Calculations on atomic H adsorbed on hydroxylated α-Al2O3(0001), with 5.1 terminal OH and 5.1 bridging OH per nm² (surface coverage 0.73 /nm²) with r²SCAN+rVV10 yield a shortest nonbonded distance from adsorbate H to surface Al of 2.27 Å.